compound; space group; system; method; electron effective mass [m₀]; measured
Li3NbO8; No. 121; -; DFT-r2SCAN; 0.85; -
In2CS; I-42d; +3% uniaxial strain along [110]; DFT-PBEsol; 0.06; -
BaSnF6; No. 225; +0.8% isotropic strain within the (111) plane; DFT-PBEsol; 0.73; -
Sr3TiGeO7; I4mm; -; HSEsol; 0.58; -
BaSn3O4; No. 190; -; DFT-PBEsol; 0.50; -
KBaTeF; P4/nmm; -; DFT-r2SCAN; 0.60; -
PbS; Cmcm; -; rev-vdW-DF2; 0.23; PbS (Fm-3m): electron mass = 0.1 m_e
PdPtSe2O6; No. 2; uniaxially strained by -3% along [001], zero transverse strain; DFT (LDA); 1.39; -
Ba4HgPb2; No. 166; -; DFT-r2SCAN; 0.49; -
Pb3ZnSe4; P-43m; -; LMBJ; 0.36; -
ordered Mg0.5Zn0.5Se; No. 160; +2.4% biaxial strain parallel to (10-10), zero out-of-plane strain; DFT-r2SCAN; 0.16; -
CsRbSn2O3; No. 166; [1-100]–[0001] shear strain: +3.6%; MS2; 0.32; -
CdHg3Mg4S2Se6; No. 8; -; PBEsol+D3(BJ); 0.08; -
Cs2CdGeTe4; No. 121; -; DFT-PBEsol; 0.37; -
ZrPtS4; No. 10; -; DFT (LDA); 0.42; -
SiH3F2NOS; P-1; at 0.5 GPa; r2SCAN+D3(BJ)-ATM; 0.83; -